Simulation summary

Within PBEsol on HSE06 geometries, interstitial N in β-Ga2O3 in C2/m (charge +1, spin 1, about Cs symmetry, nucleus: Ga with 4 O at 1.79 to 2.01 Å, 2.69 Å from the atom with the most spin) (remark: the isotropic part lacks core polarization) is found to have an isotropic hyperfine parameter a(⁶⁹Ga) of 42.9 MHz and a ⁶⁹Ga anisotropic hyperfine parameter b (A∥ = a + 2b) of 6.37 MHz. Within PBEsol on HSE06 geometries, oxygen replacing nitrogen neighboring a vacancy on the gallium sublattice in wurtzite GaN (charge -1, spin 1/2, about C1 symmetry, nucleus: Ga with 4 N at 1.95 to 1.96 Å, 3.49 Å from the atom with the most spin) (remark: the isotropic part lacks core polarization) is found to have an isotropic hyperfine parameter a(⁶⁹Ga) of -8.63 MHz and a ⁶⁹Ga anisotropic hyperfine parameter b (A∥ = a + 2b) of 0.42 MHz.